Calculated properties

Calculations on ordered In-for-Ga substitution (1 per 6 Ga sites) in gallium nitride (#186) (wurtzite structure, neutral Ga5InN6 cell of symmetry P31m, in tension along [0001], other stresses relaxed) with r2SCAN meta-GGA yield a length of the most stretched Ga–N bond at 0% tensile strain of 1.967 angstrom, a length of the most stretched Ga–N bond at 1% tensile strain of 1.979 angstrom, a length of the most stretched Ga–N bond at 2.5% tensile strain of 1.999 angstrom, a length of the most stretched Ga–N bond at 5% tensile strain of 2.039 angstrom, a length of the most stretched Ga–N bond at 7.5% tensile strain of 2.090 angstrom and a length of the most stretched Ga–N bond at 10% tensile strain of 2.155 angstrom.